Calculated properties

With DFT-r2SCAN, we obtain for a (10-10)-oriented surface of calcium zinc fluoride (CaZn2F6) in P-31m (terminated by 2 F, with Zn beneath) a vertical relaxation of surface fluorine (negative towards the centre of the slab) of 0.04 Å.